First-principles data

HSE06 hybrid DFT gives a phosphorus-on-oxygen substitution (P_O) in beta-gallium oxide (O site, CN = 3 (Ga), d_avg = 1.91 Å, M = 1 μB (q = 0), 0 μB (q = -1)) (remark: one charge is never the lowest (negative U); such values missed their lab check) a relaxation energy (charge 0, from the geometry of charge -1) of 1.08 eV, a Huang Rhys factor (charge 0, from the geometry of charge -1) of 34, an effective phonon energy (charge 0, along the 0/-1 configuration coordinate) of 26 meV, a relaxation energy (charge -1, from the geometry of charge 0) of 1.13 eV, a Huang Rhys factor (charge -1, from the geometry of charge 0) of 34 and an effective phonon energy (charge -1, along the 0/-1 configuration coordinate) of 28 meV. r2SCAN molecular dynamics gives one impact of a neutral 25 eV Ar atom on fluorinated (-111) surface of monoclinic HfO2 with 18.3 fluorine atoms per square nanometer (incidence angle 30° to the normal, impact parameters 1.02 Å (F, 1.2 Å above the top) and 1.97 Å (F, 1.0 Å above the top), 0 K, depth zero at the highest host atom, positive inward, negative outward) (remark: one trajectory, not a mean) a distance from the projectile to its nearest atom (at 33.1 fs) of 1.96 Å, a distance from the projectile to its nearest atom (at 43.4 fs) of 1.82 Å, a distance from the projectile to its nearest atom (at 79.5 fs) of 2.49 Å, a distance from the projectile to its nearest atom (at 95.4 fs) of 2.60 Å, a distance from the projectile to its nearest atom (at 112 fs) of 2.78 Å and a distance from the projectile to its nearest atom (at 145.5 fs) of 3.57 Å. HSE06 ΔSCF on r2SCAN+rVV10 geometries gives a Cl atom (in ClSb; bonded to Sb) of the adsorbed product of the step O-H* + O-SbCl2* → (O)2SbCl* + HCl (earlier: SbCl3 binds at O-H and loses Cl as HCl) on am-SiO2 with a surface OH concentration of 4.1 per nm² (adsorbed at a surface density of 0.69 × 10¹⁴ per cm²) (remark: its lab check passed, but had no case like this; one small patch, and a learned potential made the glass; the surface is metastable, as it has a lower form; the product may have lower forms; less sure, as electrons probably drifted into a level that the hole pulls down) a core-level Cl 2p3/2 binding energy (from the vacuum level of the adsorbate-free surface, calibrated to one measured line) of 204.97 eV. ωB97M-V/SMD//B3LYP-D4 with no outer waters gives aqueous [Pd(C2H8N2)(OH)(H2O)]⁺ (square planar, singlet, ligand bound by 2 amine N; ligand, in any protonation state: ethylenediamine) a lowest Wiberg bond order from Pd to the ligand's amine N of 0.36, a highest Wiberg bond order from Pd to the ligand's amine N of 0.45, a Wiberg bond order from Pd to hydroxide of 0.44 and a Wiberg bond order from Pd to water of 0.23. r2SCAN+rVV10 gives zinc- and germanium-codoped wurtzite AlN, with 25% and 25% of cation sites occupied, respectively (zero external stress, single Al24Zn12Ge12N48 SQS cell, concerted ferroelectric switching via layered hexagonal geometry) a mean travel of the anions relative to the cations of 1.248 Å and an effective charge of an anion over its travel of -2.97 e. PBEsol (partly with r2SCAN force constants) + T-matrix and Boltzmann transport gives interstitial Fe in BN (F-43m) (charge -1, 1 unpaired electron, no free-carrier scattering, 1e20 defects/cm³) (remark: the same calculation in r2SCAN missed its lab check on dopants that give free carriers; the defect's scattering is probably a little low; leaves out scattering by the defect's spin or reorientation; may not be converged in the phonon mesh; from a small supercell, whose images affect the defect strongly; sensitive to a small gap between the defect's levels) a reduction of the lattice thermal conductivity at 300 K of 76 % and an added thermal resistivity at 300 K of 3.6 m K/kW. PBEsol on rescaled r2SCAN geometries predicts that the V_Ta–O complex in Ta4N5 (I4/m, no. 87) (O in V_Ta (3 Ta, 1 N nearby), displaced host N, solution energy with vacancy formation, O from H2O, H2 released, μ_Ta = elemental Ta) (remark: not checked against measurements) has a solution energy (without zero-point energy) of 5.40 eV and a solution energy (with zero-point energy from r2SCAN) of 5.18 eV. r2SCAN ΔSCF gives a hydrogen–beryllium defect pair (H_i–Be_Ga) in zinc-blende gallium arsenide (F-43m, no. 216) (charge 0, atom: Be with 3 As at 2.22 to 2.23 Å, part of the defect) (remark: such values missed their lab check, which had only other elements; one k-point can split like atoms by about 0.3 eV) a core-level Be 1s binding-energy shift (relative to Be on Ga's site at charge -1) of 0.66 eV. DD-PBE0 on HSE06 geometries gives a nitrogen–hafnium defect pair (N_O–Hf_Al) in α-alumina (charge -1, spin 1/2, about C1 symmetry, nucleus: O with 4 Al at 1.85 to 1.98 Å, 3.36 Å from the atom with the most spin) an isotropic ¹⁷O hyperfine coupling a of -10.7 MHz, an axial ¹⁷O hyperfine coupling b (A∥ = a + 2b) of -1.23 MHz, a quadrupole coupling eQVzz/h of ¹⁷O of 2.27 MHz and a net spin on the atom (in its Voronoi cell) of 0.021 electrons. HISS predicts that Cu on Ti's site in tetragonal SrTiO3 (I4/mcm) (net spin 2 μB at charge -1 and 1 μB at charge -2) (remark: the carrier changes its orbital on the way; depends on the cell's size; may include a distortion of the host itself; from an extrapolated curve; such barriers missed their lab check, and real ones can be far lower) has a classical capture barrier from the configuration-coordinate curves (electron capture at charge -1) of 0.52 eV. harmonic transition-state theory on r2SCAN+rVV10//rev-vdW-DF2 gives the reaction Ru(acac)2(CO)2* → Ru(acac)(CO)2* + acac* on Al-terminated RuAl(100) precovered with 11.2 H per nm² (1.61 nm² cell, acac: acetylacetonate) (remark: the same calculation in rev-vdW-DF2 missed its lab check on clean surfaces' barriers; any barrier to entering the layer is left out; the saddle is mainly another motion than the bond's breaking; may be too fast, as any rise to the separated fragments isn't counted) a log10 of the reaction probability per collision from the gas (300 °C, if the layer doesn't block it) of 0.0. PBE0-D3(BJ)//ωB97X-D3(BJ) predicts that the abstraction Ta(CH3)3Cl2(g) + OH(g) → Ta(CH2)(CH3)2Cl2(g) + H2O(g) (remark: the same calculation in ωB97M-V missed its lab check on activation energies) has an activation enthalpy at 298 K (from separated reactants, doublet path) of -39.4 kJ/mol. a collision-limit estimate on r2SCAN-D4//PBE0-D3(BJ) predicts that the gas-phase reaction AlMeCl2(NH2Me) → AlMeCl2 + MeNH2 (remark: not checked against measurements) has a log10 of an upper bound on the high-pressure rate constant in s⁻¹ (200 °C) of 2.0, a log10 of an upper bound on the high-pressure rate constant in s⁻¹ (300 °C) of 4.9 and a log10 of an upper bound on the high-pressure rate constant in s⁻¹ (400 °C) of 6.9. LAK on r2SCAN geometries predicts that a Zn atom (bonded to 4 O at 1.94 to 2.10 Å) in amorphous Ga-Zn-O with Ga:Zn = 1:1 (defect-free quenched configuration #7) (remark: such values missed their lab check; a learned potential made the glass) has a quadrupole coupling C_Q of ⁶⁷Zn of 11.7 MHz. r2SCAN meta-GGA predicts that a phosphorus–boron defect pair (P_Si–B_Si) in hafnium silicate (HfSiO4) (I41/amd, no. 141) (defect charge of 0) (remark: such values missed their lab check, which had only other elements) has an initial-state Hf 4f binding-energy shift from the perfect crystal (one atom 2.7 Å from the defect's centre, the lower in value of 2 sorts there) of -0.08 eV, an initial-state Hf 4f binding-energy shift from the perfect crystal (one atom 2.7 Å from the defect's centre, the higher in value of 2 sorts there) of 0.18 eV, an initial-state Hf 4f binding-energy shift from the perfect crystal (one atom 4.0 Å from the defect's centre) of -0.22 eV and an initial-state Hf 4f binding-energy shift from the perfect crystal (one atom 4.1 Å from the defect's centre) of 0.18 eV. r2SCAN+rVV10 on rescaled r2SCAN geometries predicts that the V_N–H complex in Ta5N6 (P63/mcm, no. 193) (remark: not checked against measurements; the real crystal is probably full of vacancies, unlike this ideal one) has a log10 of the vacancies per host atom needed to trap half of the H (100 °C) of -17.6, a log10 of the vacancies per host atom needed to trap half of the H (400 °C) of -10.0 and a log10 of the vacancies per host atom needed to trap half of the H (800 °C) of -6.5.